{"compound": "rhombohedral Bi1 Cs2 I6 In1", "space_group": "R-3, rhombohedral", "method": "HSE06 hybrid DFT", "calculated electronic band gap [eV]": 1.3}
{"compound": "hexagonal Bi1 In2 Ni3", "space_group": "P6/mmm, hexagonal", "system": "+1.5% biaxial strain in the (0001) plane", "method": "DFT (PBEsol)", "cell volume per atom [A^3/atom]": 18}